[LAK] YTaNi2Sn2 (R3m): electron effective mass = 0.47 electron masses
[MS0] Na3PS4 (Pmn21), on the lattice of Na3PSe4: electron effective mass = 0.45 electron masses